Calculated properties

wurtzite ZnO, As-on-O substitution (AsO), charge +1, spin 1, about C1 symmetry, nucleus: Zn with 3 O at 1.93 to 1.94 Å and 1 As at 2.47 Å, 2.47 Å from the atom with the most spin
functional: PBEsol on HSE06 geometries
eQV_zz/h (⁶⁷Zn): 38.1 MHz
atomic spin population (Voronoi partitioning): 0.087 electrons

InGaZnO4 (space group P2/m), Mn on Ga's site, Ga and Zn ordered in rows, charge 0, spin 2, about Cs symmetry, nucleus: Zn with 4 O at 1.97 to 2.03 Å, 3.13 Å from the atom with the most spin, mean of 2 alike
functional: HSE06
eQV_zz/h (⁶⁷Zn): 8.71 MHz
quadrupole asymmetry parameter: 0.85
atomic spin population (Voronoi partitioning): 0.003 electrons
PAW-sphere s spin population of the atom: 0.002 electrons
net p-electron spin within the atom's projector augmented-wave sphere: 0.001 electrons